DFT results

Q: What does r²SCAN give for the (101) surface plane of Y5PtAu4 (#123) (6.9 Å film)?
A: The ⟨dNN⟩ is 2.889 Å, the film thickness t from the outermost nuclear positions is 5.820 Å and the minimum interatomic distance is 2.738 Å.

Q: What does HSE06 give for the (110) surface of Sr2MgBi2 (Cmc21) (4.7 Å film)?
A: The ⟨dNN⟩ is 3.021 Å, the film thickness t from the outermost nuclear positions is 4.076 Å and the minimum interatomic distance is 2.847 Å.

Q: What does r²SCAN give for the (11-20) surface plane of BaPt2In (#194) (11.6 Å film)?
A: The ⟨dNN⟩ is 2.816 Å, the film thickness t from the outermost nuclear positions is 10.12 Å and the minimum interatomic distance is 2.688 Å.

Task: estimate the r²SCAN result for the (10-10) surface plane of ScPd6Sn2 (#189) (12.9 Å film).
Answer: ⟨dNN⟩ 2.659 Å, film thickness t from the outermost nuclear positions 10.88 Å and minimum interatomic distance 2.604 Å

Task: estimate the r²SCAN result for the (100) surface plane of Hf2ZrCN2 (#71) (9.7 Å film).
Answer: ⟨dNN⟩ 2.189 Å, film thickness t from the outermost nuclear positions 8.114 Å and minimum interatomic distance 2.100 Å

Task: estimate the r²SCAN result for the (110) surface plane of Cs2TaBr6 (#225) (7.5 Å film).
Answer: ⟨dNN⟩ 2.817 Å, film thickness t from the outermost nuclear positions 7.294 Å and minimum interatomic distance 2.537 Å

Task: estimate the r²SCAN result for the (100) surface plane of Sc2ZnAl2 (#127) (6.5 Å film).
Answer: ⟨dNN⟩ 2.686 Å, film thickness t from the outermost nuclear positions 5.350 Å and minimum interatomic distance 2.549 Å

Task: estimate the r²SCAN result for the (10-10) surface plane of Mg3Y3Cu2Ga (#189) (19.3 Å film).
Answer: ⟨dNN⟩ 2.823 Å, film thickness t from the outermost nuclear positions 17.98 Å and minimum interatomic distance 2.703 Å

Task: estimate the r²SCAN result for the (100) surface plane of LaPt2Zn4 (#136) (11.3 Å film).
Answer: ⟨dNN⟩ 2.618 Å, film thickness t from the outermost nuclear positions 10.78 Å and minimum interatomic distance 2.451 Å

Task: estimate the PBEsol result for the (0001) surface plane of MnPt2Ni9 (#164) (12.4 Å film).
Answer: ⟨dNN⟩ 2.486 Å, film thickness t from the outermost nuclear positions 10.31 Å and minimum interatomic distance 2.464 Å

Q: What does PBEsol give for the (001) surface of IrCo8 (I4/mmm) (5.3 Å film)?
A: The ⟨dNN⟩ is 2.418 Å, the film thickness t from the outermost nuclear positions is 3.686 Å and the minimum interatomic distance is 2.403 Å.

Q: What does r²SCAN give for the (100) surface plane of Mg4In3Ga2 (#12) (9.2 Å film)?
A: The ⟨dNN⟩ is 2.907 Å, the film thickness t from the outermost nuclear positions is 7.940 Å and the minimum interatomic distance is 2.646 Å.